Nb3Zr on amorphous HfO2 by r2SCAN (remark: a learned potential made the glass; this method failed a lab check: effective work function on HfO₂) → effective work function 3.622 eV
P63/mmc Ho(10-11) on R-3m SrZrN2(10-14) by r2SCAN+rVV10 with HSE06 band edges (remark: this method failed a lab check: a barrier's change between two metals on one substrate; 4f levels left out) → electron barrier -0.29 eV, hole barrier 1.44 eV